Simulation summary

Calculations on Sb6S2Se2Te5 [C2/m] with LDA (remark: doubtful: it includes the strain energy of another functional's geometry) yield a ΔHf of -0.19 eV/atom.

With PBEsol, we obtain for Pt4Hf2Mg2Sb3As [C2, monoclinic] a ΔHf of -0.84 eV/atom.

Calculations on a neutral vacancy on the radium sublattice in MnRaN3 [Cmcm, orthorhombic] (30-atom host supercell) with PBEsol yield an average outward breathing displacement of the defect's nearest neighbours of 0.053 Å and a max. displacement of host atoms of 0.376 Å.

Calculations on YTaIr2Sb2 [Pmn21] with r2SCAN yield a ΔHf of -0.87 eV/atom.

With LDA+SOC, we obtain for substitutional tin on the antimony site (site 1 of 4) in Ge2Sb4Se3Te5 [R3m, rhombohedral] (x_Sn = 25%) a theoretical ε(lowest unoccupied) − ε(highest occupied) of 0.000 eV.

Calculations on the (11-20) surface of In5N4P [R3m] (5.4 Å film) with LDA yield a surface energy σ of 1.25 J/m².

Calculations on Sn2Ge2S3Se5 [Pm, monoclinic] with r²SCAN+rVV10 yield a mean atomic volume of 23.6 Å³ per atom.

Calculations on Cu6PdPt5 [P2/m, monoclinic] with LDA (remark: doubtful: it includes the strain energy of another functional's geometry) yield a ΔHf of -0.07 eV/atom.

Calculations on Mo3CrC2N2 [P3m1, trigonal] with SevenNet-l3i5 (machine-learned potential) yield an elastic modulus C11 of 493.1 GPa, an elastic modulus C12 of 321.7 GPa, an elastic modulus C13 of 217.8 GPa, an elastic modulus C33 of 789.4 GPa and an elastic modulus C44 of -365.9 GPa.

With PBEsol, we obtain for substitutional cobalt on the palladium site (site 2 of 4) in Sn2AgPd9 [P4/mmm, tetragonal] (1 out of 18) an energy of substitution of 1.10 eV.

With r2SCAN, we obtain for the (110) face of Fe3Ti2Zr [P4/mmm, tetragonal] (6.3 Å thin film) (remark: doubtful) a surface energy σ of 2.00 J/m².

Calculations on the (001) face of NbCa2N3 [C2/c, monoclinic] (10.5 Å thin film) with r2SCAN yield a CBM depth below vacuum of 1.66 eV.

Calculations on the (10-10) face of AgBa2 [P-3m1, trigonal] (12.3 Å thin film) with SevenNet-l3i5 (machine-learned potential) yield a surface energy σ of 0.19 J/m².

With rVV10, we obtain for a neutral tellurium-on-platinum antisite defect (site 3 of 4) in Pt4TiSe8Te2 [P3m1, trigonal] (45-atom host supercell) (remark: doubtful: the average over energy may be far from the value at the Fermi level itself, and can even change the other way) a DOS near EF (about ±0.4 eV) of 0.440 states/eV per atom.

Calculations on the (100) face of Ni3Mn [I4/mmm, tetragonal] (7.0 Å thin film) with PBEsol (remark: not the ground state) yield a DOS near EF (about ±0.2 eV) of 1.331 states/eV per atom, an electron spin polarization in an energy window around EF of -34.57 % and a largest single-site spin moment (m_max) of 3.611 μB.

With r2SCAN, we obtain for the (001) surface of BaCuAs [P213] (6.6 Å film) a CBM depth below vacuum of 1.83 eV.